{"compound": "Ga₂NiY", "space_group": "Cmmm", "method": "r2SCAN", "CIELAB lightness L*": 75, "a* (CIELAB colour)": 2, "colour coordinate b*": 11, "chroma in the CIE L*a*b* colour space": 11}